Computed values

At the DFT (LDA) level, an atomically thin sheet of ZrAsBr (remark: doubtful) shows an ionization potential (IP) of 5.32 eV.